cubic ScHfRuCo intermetallic (F4̄3m), Rh_Co defect, 1 of 8 replaced
functional: r²SCAN+rVV10
degree of spin polarisation around E_F: 23.36 %
highest spin moment of any atom: 1.087 Bohr magnetons

hexagonal Ni₃In, Au_Ni defect, 1 of 18 replaced
functional: GGA-PBEsol
remark: doubtful
degree of spin polarisation around E_F: -12.74 %
net μ_spin per cell: 1.85 Bohr magnetons

FeRh₂Al₈ intermetallic, (001) film, approximately 11 Å thick, indexed in the unit cell of the ordered structure
functional: GGA-PBEsol
remark: not the ground state; doubtful
degree of spin polarisation around E_F: 7.83 %

CoCu2 (P-6m2), (11-20) surface, 4.9 Å film
functional: GGA-PBEsol
remark: doubtful
degree of spin polarisation around E_F: -56.71 %